Computed values

AK13 run on monoclinic InBiO₄ (P2/c, monoclinic) finished: calculated minimum direct energy gap = 0.443 eV